Task: estimate the HISS result for Cd5Se4S (space group #156).
Answer: calculated band gap by HISS 1.96 eV and calculated excess of the least direct gap over the band gap by HISS 0.00 eV

Q: What does r2SCAN meta-GGA give for ScSF (space group Cmcm)?
A: The formation energy is -3.06 eV/atom.

Task: estimate the G₀W₀@r2SCAN result for GaCdAsS (space group #29).
Answer: calculated band gap by G0W0 1.85 eV

Q: What does r2SCAN meta-GGA give for the hexagonal zirconium monoxide(10-11) surface?
A: The adsorption energy of H by r2SCAN is -0.90 eV.

Task: estimate the r2SCAN meta-GGA result for TiHfN2 (space group #123).
Answer: density 9.90 g/cm³, energy above competing phases 46 meV/atom, cohesive energy 7.04 eV/atom and states at Fermi level 0.40 per eV per atom

Q: What does r2SCAN+U give for Sn7RhFe8La8Ca8O48 (space group #1)?
A: The formation energy is -2.65 eV/atom.

Q: What does r2SCAN+rVV10 give for the AlGaZnS4(103) surface (space group #82)?
A: The surface energy is 0.86 J/m2.

Task: estimate the r2SCAN+rVV10 result for the rhombohedral perovskite AlBiO3(11-20) surface (remark: perhaps lowered by a distortion).
Answer: surface energy 1.27 J/m2

Task: estimate the r2SCAN meta-GGA result for NiLaP (space group #194).
Answer: volume 19.2 Å³/atom

Q: What does HSE06 hybrid DFT give for SrV4O9 (space group P4/n)?
A: The calculated band gap is 4.02 eV.

Q: What does r2SCAN meta-GGA give for GaCoY (space group #62)?
A: The largest atomic moment is 1.48 μB, the magnetisation is 0.00 T, the size of the spin polarisation at Fermi level is 0.00 % and the lead of parallel spins over the best other order is -90 meV per magnetic atom.

Task: estimate the HSE06 hybrid DFT result for Pt3ZrS4O16 (space group #1).
Answer: calculated least direct gap 2.20 eV

Task: estimate the r2SCAN meta-GGA result for Ni3Ta2Ge (space group #194).
Answer: bulk modulus 231 GPa

Task: estimate the r2SCAN+rVV10 result for RuSi8As8S7 (space group P1).
Answer: formation energy -0.25 eV/atom

Q: What does r2SCAN meta-GGA give for Cd2Ge2AsP3 (space group C2)?
A: The electronic permittivity by r2SCAN is 11.54.

Task: estimate the r2SCAN+U result for Ga7MnNd8O24 (space group #2).
Answer: volume 11.6 Å³/atom

Q: What does r2SCAN meta-GGA give for MnNiCa3O6 (space group #167)?
A: The shear modulus is 80 GPa and the Young's modulus is 200 GPa.

Q: What does r2SCAN meta-GGA give for the Al3Pt4Ca2(150) surface (space group #64)?
A: The work function is 3.73 eV.

Q: What does r2SCAN meta-GGA give for AgPtSbS2 (space group Cmc21)?
A: The volume is 21.1 Å³/atom.

Q: What does r2SCAN meta-GGA give for RbTlSe3 (space group P21/c)?
A: The density is 4.78 g/cm³, the energy above competing phases is 43 meV/atom and the cohesive energy is 2.69 eV/atom.

Task: estimate the r2SCAN+rVV10 result for Zn2MgTe3 (space group #9).
Answer: calculated band gap 2.17 eV

Q: What does a calculation of effective masses (r2SCAN on HSE06's structure, without spin-orbit coupling) give for lead(II,IV) oxide (space group #55)?
A: The density-of-states mass of the electrons is 0.89 mₑ, the density-of-states mass of the holes is 0.82 mₑ, the mean hole mass is 0.78 mₑ, the electrons' least distance to the next band, among the states near their edge is 0.00 eV, the electron mass in the lightest direction is 0.50 mₑ and the electron mass in the heaviest direction is 0.77 mₑ.

Q: What does r2SCAN meta-GGA give for the Pd4La3Sb4(105) surface (space group #71)?
A: The surface energy is 0.80 J/m2.

Q: What does r2SCAN+rVV10 give for the pyrochlore yttrium hafnate(110) surface?
A: The surface energy is 1.47 J/m2.